r²SCAN run on (100)-oriented CsB2PO6 surface (space group C2/c, monoclinic) (remark: may be polar) finished: surface energy = 1.07 J/m²
r2SCAN+rVV10 run on (SOF3)(BF4) (space group R3m, rhombohedral), (11-20) surface finished: ionization potential = 8.92 eV
r²SCAN run on CuAlGe2As4 (space group I-4, tetragonal) finished: density = 5.02 g/cm³, energy above competing phases = 4 meV/atom, cohesive energy = 3.54 eV/atom
r²SCAN run on Nb3Mo2Tc3 (space group Pmmm, orthorhombic) finished: net magnetic moment = 0.00 μB per atom
GGA-PBEsol run on Nb5P3 (space group I4/mcm, tetragonal) finished: density = 7.75 g/cm³, energy above competing phases = 101 meV/atom, states at Fermi level = 0.57 per eV per atom
r2SCAN+rVV10 run on ZnAlPSe (space group R3m) finished: calculated band gap = 2.41 eV
r²SCAN run on MoSi2 (space group Cccm, orthorhombic) finished: calculated band gap = 0.00 eV
GGA-PBEsol run on ScBeB (space group P63/mmc) finished: bulk modulus = 138 GPa
r²SCAN run on Zr2NbO2N3 (space group Cmc2_1, orthorhombic) finished: formation energy = -2.30 eV per atom
r²SCAN run on Na5Nd4Ge4O16F (space group I-4, tetragonal) finished: bulk modulus = 92 GPa
r²SCAN run on (001)-oriented ReAlGe surface (space group P4/nmm, tetragonal) finished: work function = 4.79 eV
AMSET without the carriers' screening of phonons (r2SCAN's bands fitted to HSE06's, with spin-orbit coupling) run on Bi2Nb3Te5 (space group I-43m), temperature: 600, bands: hse06, carriers: holes, doping: 19 finished: mobility of holes at 600 K by AMSET = 93 cm²/(V s), mobility of holes at 600 K by AMSET along the second-best axis = 93 cm²/(V s), share of polar phonons in the pure crystal's scattering of holes at 600 K = 93 %, rate at which polar phonons scatter holes in the pure crystal at 600 K = 16.6 per ps, mobility with 10¹⁹ holes per cm³ at 600 K by AMSET = 70 cm²/(V s), conductivity with 10¹⁹ holes per cm³ at 600 K by AMSET = 112 S/cm
r²SCAN run on BiMoN3 (space group R3c) finished: net magnetic moment = 0.00 μB per atom
strained cells' stresses (r2SCAN+rVV10) run on In7GaP8 (space group F-43m, cubic) finished: longitudinal modulus, as AMSET was given it = 120 GPa
r2SCAN+rVV10 run on BeSiN2 (space group Pmc21) finished: shear modulus = 190 GPa, Young's modulus = 452 GPa
r2SCAN+D4 run on TaSi2P4 (space group P63/mmc) finished: formation energy = -0.38 eV per atom